Crystal & Space group & Theory & Result \\
\hline
CsNi$_{9}$In$_{2}$Sn$_{5}$ & P$\bar{6}$m2, no. 187 & r²SCAN+rVV10 & calculated density 7.54 g/cc; E$_{compound}$ − E$_{competing}$ phases 78 meV per atom; cohesive energy 4.15 eV/atom; total DOS at the Fermi energy 0.73 per eV per atom \\
LuMo(PO$_{4}$)$_{3}$ & R3c, no. 161 & r2SCAN & calculated density 3.64 g/cc; E$_{compound}$ − E$_{competing}$ phases 55 meV per atom; cohesive energy 5.71 eV/atom \\
SrPd$_{2}$As$_{2}$ & I4/mmm, no. 139 & r2SCAN & calculated density 7.52 g/cc; E$_{compound}$ − E$_{competing}$ phases 1 meV per atom; cohesive energy 3.99 eV/atom; total DOS at the Fermi energy 0.37 per eV per atom \\
Al$_{8}$O$_{7}$Cl$_{8}$ & Cmm2, no. 35 & rev-vdW-DF2 & calculated density 2.84 g/cc \\
Na$_{26}$Li$_{2}$Mg$_{24}$RhBi$_{25}$ & P2, no. 3 & r²SCAN+rVV10 & calculated density 4.96 g/cc; E$_{compound}$ − E$_{competing}$ phases 45 meV per atom; cohesive energy 2.35 eV/atom; total DOS at the Fermi energy 0.17 per eV per atom \\
Sc$_{3}$SiB$_{4}$ & P$\bar{6}$m2, no. 187 & r2SCAN & calculated density 3.51 g/cc; E$_{compound}$ − E$_{competing}$ phases 116 meV per atom; cohesive energy 5.97 eV/atom; total DOS at the Fermi energy 0.43 per eV per atom \\
Ti$_{28}$Au$_{12}$Si$_{2}$C$_{21}$ & P1, no. 1 & r2SCAN & calculated density 8.33 g/cc; E$_{compound}$ − E$_{competing}$ phases 17 meV per atom; cohesive energy 6.23 eV/atom; total DOS at the Fermi energy 0.32 per eV per atom \\
Ni$_{3}$HgN & Pm$\bar{3}$m, no. 221 & r2SCAN & calculated density 11.44 g/cc; total DOS at the Fermi energy 0.491 per eV per atom \\